Q: What does r2SCAN+rVV10 give for Bi14 Se8 Te13 (0001) (R-3, rhombohedral)?
A: The ionization potential (IP) is 5.72 eV.